Task: estimate the PBEsol on r²SCAN geometries result for Au_Ta in a-Ta4N (average over sites) (remark: not checked against measurements; a learned potential made the glass; some hops differ from the host atom's; only 2 sites gave a value; sites were chosen for an easy hop of the host's atom).
Answer: binding energy to a neighbouring Ta vacancy (positive if they attract) -0.02 eV and activation energy of the vacancy hop relative to Ta's own (barrier difference less binding) 0.32 eV

Task: estimate the r²SCAN result for In_Ta in a-Ta50N32O18 (average over sites) (remark: not checked against measurements; a learned potential made the glass; some hops differ from the host atom's; sites were chosen for an easy hop of the host's atom).
Answer: binding energy to a neighbouring Ta vacancy (positive if they attract) 0.36 eV and activation energy of the vacancy hop relative to Ta's own (barrier difference less binding) -0.97 eV

Task: estimate the r²SCAN result for Mg_Ta in a-Ta50N32O18 (average over sites) (remark: not checked against measurements; a learned potential made the glass; sites were chosen for an easy hop of the host's atom).
Answer: binding energy to a neighbouring Ta vacancy (positive if they attract) 0.04 eV and activation energy of the vacancy hop relative to Ta's own (barrier difference less binding) -1.17 eV